Simulation summary

| Formula | Case | Functional | Remark | RA_doped − RA_clean [fΩ m²] | RA [fΩ m²] | Electron reflection coefficient R (mean) [%] | Landauer conductance divided by cross-sectional area [×10¹⁵ S/m²] |
|---|---|---|---|---|---|---|---|
| W at the Σ19 (331)[1-10] symmetric tilt CSL boundary in fcc Cu | substituting for Cu, 0.9 solute atoms per nm² | PBEsol + Landauer transport | the same calculation in r2SCAN missed its lab check on pure metals' clean boundaries; may not be converged | 0.28 | 0.531 | 38.1 | 0.7165 |
| Si at the Σ9 (114)[1-10] symmetric tilt grain boundary in bcc W | substituting for W, 4.69 solute atoms per nm² | PBEsol + Landauer transport | the same calculation in r2SCAN missed its lab check on pure metals' clean boundaries; may not be converged | 0.85 | 2.07 | 66.4 | 0.3205 |
| Ru at the Σ5 (310)[001] symmetric tilt grain boundary in fcc Ir | substituting for Ir, 4.28 solute atoms per nm² | LAK + Landauer transport | the same calculation in r2SCAN missed its lab check on pure metals' clean boundaries; may not be converged | 0.047 | 0.867 | 63.6 | 0.7338 |
| Sn at the Σ9 (221)[1-10] symmetric tilt grain boundary in fcc Rh | substituting for Rh, 4.62 solute atoms per nm² | r2SCAN + Landauer transport | this method missed its lab check on pure metals' clean boundaries; may not be converged | 0.227 | 0.631 | 58.8 | 0.9317 |